Simulation summary

Formula, Space group, Functional, E_f [eV/atom]
Ce7O12, R-3, r²SCAN, -3.75
zirconium titanium nitride ZrTi3N4, "Pm-3m, cubic", r2SCAN+rVV10, -1.95